DFT results

HfP2S6 [R3] (temperature: 300 K) was studied in r²SCAN+rVV10, where its κ_L along a in a single 100 nm grain equals 4.0 W/(m·K), its grain-interior phonon thermal conductivity parallel to b at 100 nm grain size equals 4.0 W/(m·K) and its intragranular κ_lat along the c axis (grain size 100 nm) equals 0.78 W/(m·K).
Y2BaSe4 [Pnma] was studied in r²SCAN+rVV10, where its average on-site harmonic force constant for barium equals 69 N/m, its average on-site harmonic force constant for yttrium equals 119 N/m and its average on-site harmonic force constant for selenium equals 91 N/m.
ScNiTeO6 [P42nm] was studied in r²SCAN+U, where its nearest-neighbour Te–O distance equals 1.89 angstrom, its nearest-neighbour Ni–O distance equals 1.93 angstrom and its nearest-neighbour Sc–O distance equals 2.04 angstrom.
Within r²SCAN, Tb2Ni2Al [Immm] is found to have a F_vib(50 K) of 26 meV atom⁻¹, a F_vib(100 K) of 21 meV atom⁻¹, a F_vib(200 K) of -2 meV atom⁻¹, a F_vib(298 K) of -36 meV atom⁻¹, a F_vib(600 K) of -183 meV atom⁻¹ and a F_vib(1000 K) of -438 meV atom⁻¹.